Simulation summary

| formula | space group | functional | result |
|---|---|---|---|
| trigonal Nb$_2$Ru$_4$Zn$_3$ | P$\bar{3}$m1 | r²SCAN | minimum Ru–Ru interatomic distance 2.53 angstrom; nearest-neighbour Nb–Ru distance 2.61 angstrom; nearest-neighbour Ru–Zn distance 2.62 angstrom |
| monoclinic La$_2$FePdO$_6$ | C2/m | r2SCAN+U | nearest-neighbour Fe–O distance 1.97 angstrom; nearest-neighbour Pd–O distance 2.02 angstrom; nearest-neighbour La–O distance 2.36 angstrom |